With PBEsol, we obtain for MnRu6Al (space group P4/mmm) an electronic density of states near the Fermi level (within about 0.2 eV) of 1.163 states/eV per atom, a spin polarization ratio near the Fermi energy of 3.75 % and a highest spin magnetic moment among all atomic sites of 1.525 μ_B.